crystal	space group	case	method	remark	log10 of the vacancy-to-host-atom ratio at which half of the chlorine is trapped at 100 °C	log10 of the vacancy-to-host-atom ratio at which half of the chlorine is trapped at 400 °C	log10 of the vacancy-to-host-atom ratio at which half of the chlorine is trapped at 800 °C
Mo2C	Pbcn	Cl trapped at a vacancy of Mo	PBEsol on rescaled r2SCAN geometries	not checked against measurements; the lowest interstitial has a host atom off its site, which may take a high barrier to reach; in the undisturbed crystal it would dissolve less, bind to vacancies more strongly and perhaps move faster	-55.6	-30.9	-19.5
TiSi2	Cmcm	Cl trapped at a vacancy of Si, the lowest of the inequivalent Si sites	PBEsol on rescaled r2SCAN geometries	not checked against measurements; includes the vacancy's move to another kind of site	-61.6	-34.6	-22.1
Au	No. 225	Cl at a vacancy trap site	PBEsol on rescaled r2SCAN geometries	not checked against measurements; the small cell strains the interstitial, raising its energy	-39.1	-21.9	-13.9
VN	No. 187	V_N–Cl complex	r2SCAN+rVV10 on rescaled r2SCAN geometries	not checked against measurements; the lowest interstitial has a host atom off its site, which may take a high barrier to reach; in the undisturbed crystal it would dissolve less, bind to vacancies much more strongly and perhaps move faster; the small cell strains the interstitial, raising its energy	-113.5	-62.7	-39.1
Mo3Si	No. 223	V_Mo–Cl complex	r2SCAN+rVV10 on rescaled r2SCAN geometries	not checked against measurements	-81.5	-45.4	-28.7
Ni3Si	Pm-3m	Cl trapped at a vacancy of Ni	PBEsol on rescaled r2SCAN geometries	not checked against measurements; the small cell strains the interstitial, raising its energy	-57.4	-31.5	-19.5